With rev-vdW-DF2, we obtain for monoclinic CdSbBr in P21/m, no. 11 a magnetization M of 0.0 μB/atom.

With r2SCAN+rVV10, we obtain for TlCuTe2 in I-42d a crystal density of 7.04 g/cm³, a formation energy with respect to competing phases of 44 meV atom⁻¹, a cohesion energy of 3.01 eV per atom and a DOS(EF) of 0.05 per eV per atom.

With HSEsol, we obtain for monoclinic IrGa4Mg3Ag8F28 in Pm, no. 6 a magnetization M of 0.0 μB/atom.

Calculations on monoclinic Sm2C3N6 in C2/m, no. 12 with derived from HSE06, and from the study of self-trapping (r2SCAN+rVV10, with the carrier's self-interaction removed), with any spin-orbit correction (remark: 4f levels left out) yield a calculated band gap (including any spin-orbit correction) minus the self-trapped hole level depth of 2.65 eV.

Calculations on BiScO3 in C2/c with r2SCAN yield a hydrogenic donor binding energy of 8.9 meV, an effective donor Bohr radius aD of 23.6 Å and a total (electronic + ionic) dielectric constant ε0 for screening of a point charge of 34.7.

With r2SCAN, we obtain for the (001) surface of Ba4Zr3O10 in I4/mmm a semilocal EA of 0.35 eV and a semilocal ionization energy of 4.08 eV.

Calculations on interstitial Cl in AuO in C2/m with r2SCAN+rVV10, against HSE06's band edges yield a donor ionization energy of 0.17 eV and a deepest defect transition level, from the nearer of the VBM and CBM of 0.17 eV.

With r2SCAN, we obtain for a (100)-oriented surface of cubic BeZn3Se4 in P-43m, no. 215 a surface formation energy of 0.7 J/m².